{"formula": "CoAl-on-CoAl(110) atomic layer deposition (thermal, Al/Co-terminated substrate, Co(C5H7O2)3 → Al(CH3)3 → H2)", "case": "doses: 10 Pa for 2 s then 100 Pa for 10 s then 100 Pa for 10 s, with 5 s purges, acac: acetylacetonate", "xc": "a mean-field microkinetic model on r2SCAN+rVV10//rev-vdW-DF2 (worse than guessing on published processes)", "remark": "this model missed its lab check; the model has no sink for the precursor's carbon, so any that stays limits growth; the slab's lower magnetic state isn't used; no growth of CoAl, with solid Al2O3 favoured; that may be false, as this functional puts deposition too far uphill; not yet steady", "net GPC (Al, 200 °C) [atoms/nm²]": 0.16, "net GPC (Co, 200 °C) [atoms/nm²]": 0.00}
{"formula": "thermal ALD of RuAl on Al-terminated RuAl(100) from Ru(tmm)(CO)3, then Al(CH3)3", "case": "doses: 10 Pa for 2 s then 100 Pa for 10 s, with 5 s purges, tmm: trimethylenemethane", "xc": "a mean-field microkinetic model on RPBE//rev-vdW-DF2 (worse than guessing on published processes)", "remark": "this model missed its lab check; growth from the precursor alone may be false; the model has no sink for the precursor's carbon, so any that stays limits growth; no growth of RuAl, with solid C favoured; that may be false, as this functional puts deposition too far uphill; the co-reactant alone keeps depositing its own metal; not yet steady", "net GPC (Al, 400 °C) [atoms/nm²]": 0.12, "net GPC (Ru, 400 °C) [atoms/nm²]": 0.00}
{"formula": "thermal ALD of Al3Ti on Al-terminated Al3Ti(110) using Ti(N(CH3)2)4 followed by Al(CH3)3 and then H2", "case": "doses: 10 Pa for 2 s then 100 Pa for 10 s then 100 Pa for 10 s, with 5 s purges", "xc": "a mean-field microkinetic model on r2SCAN+rVV10//rev-vdW-DF2 (worse than guessing on published processes)", "remark": "this model missed its lab check; the model has no sink for the precursor's carbon, so any that stays limits growth; saturation is unsure, as dense layers rebuild the surface; no growth of Al3Ti, with solid TiN favoured; that may be false, as this functional puts deposition too far uphill; not yet steady", "net GPC (Al, 200 °C) [atoms/nm²]": 0.072, "net GPC (Ti, 200 °C) [atoms/nm²]": 0.00}
{"formula": "thermal ALD of IrAl on Al/Ir-terminated IrAl(110) from Ir(Me-amd)(CO)2, then Al(C2H5)3", "case": "doses: 10 Pa for 2 s then 100 Pa for 10 s, with 5 s purges, Me-amd: N,N'-dimethylacetamidinate", "xc": "a mean-field microkinetic model on rev-vdW-DF2 (worse than guessing on published processes)", "remark": "this model missed its lab check; growth from the precursor alone may be false; the precursor already loosens a ligand as it lands; the model has no sink for the precursor's carbon, so any that stays limits growth; no growth of IrAl, with solid C favoured; that may be false, as this functional puts deposition too far uphill; not yet steady", "net GPC (Al, 100 °C) [atoms/nm²]": 0.00, "net GPC (Ir, 100 °C) [atoms/nm²]": 0.088, "net GPC (Al, 400 °C) [atoms/nm²]": 0.046, "net GPC (Ir, 400 °C) [atoms/nm²]": 0.00}